DFT results

the reaction Ni(CH2CHCH2)(Cp)* → Ni(Cp)* + CH2CHCH2* on Si-terminated NiSi2(111) precovered with 15.6 Ni per nm² (1.15 nm² cell) was studied in rev-vdW-DF2 (remark: this method missed its lab check on clean surfaces' barriers; DFT didn't follow the whole path; it binds differently on the clean surface), where its energy of the transition state less that on the clean surface, both relative to the gas equals -0.34 eV.
Within r2SCAN, P diffusion along the (11-24)[1-100] symmetric tilt grain boundary in hcp Ru (remark: this method missed its lab check) is found to have a segregation energy from its most stable site in bulk Ru (negative if bound) of -2.21 eV.
the gas-phase ligand exchange PtH(CH3)2Cp + AlH3 → PtH2(CH3)Cp + AlH2(CH3) was studied in PBE0-D3(BJ)//ωB97X-D3(BJ) (remark: not checked against measurements), where its reaction enthalpy at 298 K equals -66.3 kJ/mol.
Within r2SCAN+rVV10, Pt/Nb(110) (single adatom) (remark: this method missed its lab check on barriers) is found to have a hopping diffusion barrier in the easiest direction of 0.558 eV.
V_O+H near the interface of Al2O3 and As-terminated In0.5Ga0.5As(001) (interface 1 (upper In0.5Ga0.5As(001), As-terminated, against Al2O3) + 1.8 Å into a-Al2O3) was studied in TASK (remark: one site in one model; shallow levels aren't counted), where its stable charge with the Fermi level at the VBM of In0.5Ga0.5As equals 1 e and its stable charge with the Fermi level at the CBM of In0.5Ga0.5As equals -1 e.
A defect pair of N-site S and Al-site Zn in AlN (charge +1, spin 1/2, about Cs symmetry, nucleus: Al with 4 N at 1.89 Å, 2.87 Å from the atom with the most spin) was studied in PBEsol on HSE06 geometries, where its quadrupole coupling eQVzz/h of ²⁷Al equals 1.30 MHz and its net spin on the atom (in its Voronoi cell) equals -0.002 electrons.
Within BEEF-vdW on rev-vdW-DF2 geometries, an ordered monolayer of the carboxylic acid C12H24O3 (R-COOH → RCOO* + H*, R = 11-hydroxyundecyl, H* on a surface anion) on bare Cu2O(111) (4.84 molecules per nm², 3 per cell) (remark: this kind of calculation missed its lab check; such changes were mostly too negative; a non-stoichiometric surface may be more stable; not every molecule is bonded to the surface; protons moved, so the layer isn't quite the equation's product; includes a rearrangement of the surface) is found to have a change in work function on coating (the step in the vacuum level, with no band bending) of -1.77 eV.
Within transition-state theory with Eckart tunneling on r2SCAN-D4//ωB97X-D3(BJ), the gas-phase protolysis YCp3 + CH3OH → Y(CH3O)Cp2 + CpH (remark: the same calculation in ωB97M-V missed its lab check on rates) is found to have a log10 of the rate constant in cm³ molecule⁻¹ s⁻¹ (100 °C, high-pressure limit) of -11.9, a log10 of the rate constant in cm³ molecule⁻¹ s⁻¹ (200 °C, high-pressure limit) of -12.3, a log10 of the rate constant in cm³ molecule⁻¹ s⁻¹ (300 °C, high-pressure limit) of -12.5 and a log10 of the rate constant in cm³ molecule⁻¹ s⁻¹ (400 °C, high-pressure limit) of -12.7.